Within PBE0-D3(BJ)//ωB97X-D3(BJ), the gas-phase dissociative electron attachment e⁻ + SiMe2(OH)2 → SiMe2(OH) + OH⁻ (remark: not checked against measurements) is found to have a minimum energy thermochemically required for the reaction at 0 K of 3.92 eV. Within PBE0-D3(BJ)//ωB97X-D3(BJ), the gas-phase dissociative ionization e⁻ + MoO2HCl → MoO2Cl⁺ + H + 2 e⁻ (remark: not checked against measurements) is found to have a minimum energy thermochemically required for the reaction at 0 K of 12.21 eV. Within ωB97M-V//ωB97X-D3(BJ), the gas-phase dissociative electron attachment e⁻ + Sn(SH)3 → Sn(SH)2 + SH⁻ (remark: not checked against measurements) is found to have a minimum energy thermochemically required for the reaction at 0 K of -1.01 eV. the gas-phase ion-pair formation e⁻ + Ru(tBu-dad) → Ru⁺ + tBu-dad⁻ + e⁻ (tBu-dad: 1,4-di-tert-butyl-1,4-diazabutadiene) was studied in B2GP-PLYP-D3(BJ)//ωB97X-D3(BJ) (remark: not checked against measurements; a ground state's spin is unsure; an atom's spin-orbit lowering may be too small), where its minimum energy thermochemically required for the reaction at 0 K equals 9.56 eV. Within CCSD(T)//ωB97X-D3(BJ), the gas-phase dissociative ionization e⁻ + InCl(NMe3) → InCl + NMe3⁺ + 2 e⁻ (remark: not checked against measurements) is found to have a minimum energy thermochemically required for the reaction at 0 K of 8.44 eV. the gas-phase dissociative ionization e⁻ + Hdmap → (CH3)2NCH2CHCH3 + OH⁺ + 2 e⁻ (parent molecule: 1-dimethylamino-2-propanol) was studied in B2GP-PLYP-D3(BJ)//ωB97X-D3(BJ) (remark: this method's mean absolute error is over its lab check's limit), where its minimum energy thermochemically required for the reaction at 0 K equals 16.96 eV. the gas-phase dissociative ionization e⁻ + Hf(OMe)3 → Hf(OMe)2 + OCH3⁺ (rearranged) + 2 e⁻ was studied in PBE0-D3(BJ)//ωB97X-D3(BJ) (remark: not checked against measurements), where its minimum energy thermochemically required for the reaction at 0 K equals 12.21 eV. the SiH2 + I⁺ + 2e⁻ channel in the electron ionization of gas-phase SiH2I was studied in CCSD(T)//ωB97X-D3(BJ) (remark: not checked against measurements), where its minimum energy thermochemically required for the reaction at 0 K equals 12.44 eV. Within B2GP-PLYP-D3(BJ)//ωB97X-D3(BJ), the gas-phase ion-pair process e⁻ + SiF2(OH)2 → SiF2(OH)⁺ + OH⁻ + e⁻ (remark: not checked against measurements) is found to have a minimum energy thermochemically required for the reaction at 0 K of 12.33 eV. electron ionization of gaseous CF3SH with neutral loss of CF3 to leave SH⁺ and 2 free electrons (parent molecule: trifluoromethanethiol) was studied in ωB97M-V//ωB97X-D3(BJ) (remark: not checked against measurements), where its minimum energy thermochemically required for the reaction at 0 K equals 13.74 eV. the gas-phase dissociative ionization e⁻ + ZnEt(vinyl) → ZnEt⁺ + C2H3 + 2 e⁻ was studied in ωB97M-V//ωB97X-D3(BJ) (remark: not checked against measurements), where its minimum energy thermochemically required for the reaction at 0 K equals 10.39 eV. Within PBE0-D3(BJ)//ωB97X-D3(BJ), the gas-phase ion-pair formation e⁻ + GaH2(NiPr2) → GaH2⁻ + NiPr2⁺ (rearranged) + e⁻ (remark: not checked against measurements) is found to have a minimum energy thermochemically required for the reaction at 0 K of 7.28 eV. Within r2SCAN-D4//ωB97X-D3(BJ), the gas-phase dissociative electron attachment e⁻ + ZrCp(OH) → ZrCp + OH⁻ (remark: not checked against measurements; a ground state's spin is unsure) is found to have a minimum energy thermochemically required for the reaction at 0 K of 3.90 eV. the gas-phase dissociative electron attachment e⁻ + BMeCl2 → BMeCl⁻ + Cl was studied in B2GP-PLYP-D3(BJ)//ωB97X-D3(BJ) (remark: not checked against measurements), where its minimum energy thermochemically required for the reaction at 0 K equals 4.63 eV. the gas-phase dissociative electron attachment e⁻ + ReOF5 → ReOF4⁻ + F was studied in PBE0-D3(BJ)//ωB97X-D3(BJ) (remark: not checked against measurements), where its minimum energy thermochemically required for the reaction at 0 K equals 0.05 eV. the gas-phase dissociative ionization e⁻ + BMe(OMe)2 → BMe(OMe) + OCH3⁺ (rearranged) + 2 e⁻ was studied in CCSD(T)//ωB97X-D3(BJ) (remark: not checked against measurements), where its minimum energy thermochemically required for the reaction at 0 K equals 12.93 eV.